DFT results

- CHCC_ads on ruthenium (10-15): RPBE//rev-vdW-DF2 (remark: the same calculation in rev-vdW-DF2 missed its lab check) formation energy relative to CH$_{4}$(g) and H$_{2}$(g) 3.96 eV
- CH$_{3}$CH$_{2}$C(O)CCHCCHCH_ads on molybdenum (110): rev-vdW-DF2 (remark: this method missed its lab check) formation energy relative to CH$_{4}$(g), H$_{2}$O(g) and H$_{2}$(g) 4.80 eV
- interstitial O in amorphous InGaZnO4, at a site where it rests at charge 0 as a peroxide ion, with O bonded to Ga at 1.88 Å, Zn at 1.98 Å, and O bonded to Zn at 2.02 Å, In at 2.45 Å, Fermi level at the conduction band minimum, against ½O2: HSE06 hybrid DFT (remark: a learned potential made the glass; not checked against measurements, and a related check on crystals missed; one site in one model; includes a lasting rearrangement of the glass) defect formation energy, q = -2 -1.44 eV